{"formula": "Na3AuI4", "sg": "R-3m", "xc": "r²SCAN+D3(BJ)-ATM", "mh* (harmonic average over directions) [mₑ]": 0.970}